DFT results

With r2SCAN meta-GGA, we obtain for Sr$_{2}$CaB$_{2}$O$_{6}$ (C2/m) (for T = 300 K) a phononic part of the thermal conductivity for heat flow along the crystallographic a axis of 3.7 W/(m·K), a lattice contribution to the b-axis thermal conductivity of 2.4 W/(m·K) and a lattice thermal conductivity along the c axis of 2.8 W/(m·K).

With r2SCAN+rVV10, we obtain for GaInCu$_{2}$Te$_{4}$ (I$\bar{4}$2m) (for T = 300 K) a lattice contribution to the thermal conductivity of 9.5 W/(m·K), an isotopically pure κ$_{ph}$ of 9.7 W/(m·K), a polycrystalline lattice thermal conductivity (100 nm grain size) of 4.1 W/(m·K), a thermal diffusivity of the lattice of 6.7 mm²/s, a volumetric specific heat at constant volume of 1.41 MJ/(m³ K) and a heat-capacity-weighted phonon–phonon linewidth in per cent of frequency of 1.3.

Calculations on BeNa$_{2}$B$_{2}$O$_{5}$ (C2/c) (for T = 300 K) with r2SCAN meta-GGA yield a lattice contribution to the thermal conductivity of 2.9 W/(m·K), an isotopically pure κ$_{ph}$ of 3.0 W/(m·K), a polycrystalline lattice thermal conductivity (100 nm grain size) of 2.5 W/(m·K), a thermal diffusivity of the lattice of 1.2 mm²/s, a volumetric specific heat at constant volume of 2.47 MJ/(m³ K) and a heat-capacity-weighted phonon–phonon linewidth in per cent of frequency of 3.1.

Calculations on SnCr$_{4}$AgSe$_{8}$ (F$\bar{4}$3m) (for T = 300 K) with r2SCAN meta-GGA (remark: metallic, and in good metals electrons carry most of the heat; the lattice part leaves out scattering by electrons, so may be too high) yield a lattice contribution to the thermal conductivity of 3.6 W/(m·K), an isotopically pure κ$_{ph}$ of 3.6 W/(m·K), a polycrystalline lattice thermal conductivity (100 nm grain size) of 2.2 W/(m·K), a thermal diffusivity of the lattice of 2.1 mm²/s, a volumetric specific heat at constant volume of 1.72 MJ/(m³ K) and a heat-capacity-weighted phonon–phonon linewidth in per cent of frequency of 1.3.

With r2SCAN meta-GGA, we obtain for CdCN$_{2}$ (R$\bar{3}$m) (for T = 300 K) a phononic part of the thermal conductivity for heat flow along the crystallographic a axis of 5.7 W/(m·K), a lattice contribution to the b-axis thermal conductivity of 5.7 W/(m·K) and a lattice thermal conductivity along the c axis of 9.4 W/(m·K).

With r2SCAN meta-GGA, we obtain for MgPtTeO6 (P42nm) (at 300 K) a lattice contribution to the thermal conductivity of 28 W/(m·K), an isotopically pure κ$_{ph}$ of 28 W/(m·K), a polycrystalline lattice thermal conductivity (100 nm grain size) of 13 W/(m·K), a thermal diffusivity of the lattice of 10 mm²/s, a volumetric specific heat at constant volume of 2.70 MJ/(m³ K) and a heat-capacity-weighted phonon–phonon linewidth in per cent of frequency of 0.68.

With r2SCAN+U, we obtain for Ni2HfSnO6 (R3) (at 300 K) a phononic part of the thermal conductivity for heat flow along the crystallographic a axis of 13 W/(m·K), a lattice contribution to the b-axis thermal conductivity of 13 W/(m·K) and a lattice thermal conductivity along the c axis of 15 W/(m·K).

Calculations on PtTe$_{2}$F (C2/m) (for T = 600 K) with r2SCAN+rVV10 yield a lattice contribution to the thermal conductivity of 2.2 W/(m·K), an isotopically pure κ$_{ph}$ of 2.2 W/(m·K), a polycrystalline lattice thermal conductivity (100 nm grain size) of 1.8 W/(m·K), a thermal diffusivity of the lattice of 1.2 mm²/s, a volumetric specific heat at constant volume of 1.81 MJ/(m³ K) and a heat-capacity-weighted phonon–phonon linewidth in per cent of frequency of 5.1.